{"formula": "α-cristobalite SiO2(101) with 4.9 single silanols per nm²", "case": "etch step (*O)SiF3 + MeOH(g) → *OH + SiF3(OCH3)(g) (MeOH breaking the last Si-O back bond; once the site has reacted with 2 HF), 1.63 nm² cell", "xc": "r2SCAN+rVV10", "remark": "not checked against measurements", "adsorption energy before reaction (negative if bound) [eV]": -0.76, "reaction energy (from the separated reactants to the separated products) [eV]": 0.22, "reaction energy (from the separated reactants to the separated products, at the best site found) [eV]": 0.13, "reaction energy (from the separated reactants to the adsorbed products, before desorption) [eV]": -0.45, "desorption energy of the gaseous product [eV]": 0.67}
{"formula": "indium gallium zinc oxide (ZnInGaO₄)", "sg": "R3m, No. 160", "case": "tungsten atom occupying a zinc lattice site, Δμi = 0 for all elements, relative to the elemental phases", "xc": "rev-vdW-DF2 with HSE06 band edges", "remark": "an unsure finite-size correction; not checked against measurements", "formation energy with Fermi level in mid gap [eV]": -2.96, "most stable charge with Fermi level in mid gap [e]": 4}
{"formula": "baddeleyite-type hafnium oxide", "case": "osmium atom occupying a hafnium lattice site, total magnetic moment 3 μB for q = +1 and 2 μB for q = 0", "xc": "r2SCAN meta-GGA", "remark": "the host also self-traps holes; such energies were too low in their lab check", "vertical emission energy if radiative (hole capture at charge 0) [eV]": 1.34, "vertical photoionization energy (hole release from charge +1) [eV]": 2.86}
{"formula": "bare ruthenium(0001)", "case": "reaction C2F3O2* → C2F3O* + O* at a full inhibitor layer of CF3COOH (bound by CF3COOH → C2O2F3* + ½ H2; 6.3 per nm²), surface cell area 1.57 nm²", "xc": "rev-vdW-DF2//r2SCAN+rVV10", "remark": "r2SCAN+rVV10 missed its lab check on layers' densities and losses; the products may lie far above their lowest places", "reaction energy (to the adsorbed products) [eV]": 0.87}